Computed values

Formula & Case & Method & Remark & Segregation energy from an interstitial site in bulk Rh (negative if bound) [eV] \\
\hline
boron at the [1$\bar{1}$0] tilt Σ11 (113) symmetric coincidence-site-lattice grain boundary in FCC Rh & ground-state interstitial site, Γ = 1/0.84 atoms/nm² & r2SCAN & this method missed its lab check & -0.84 \\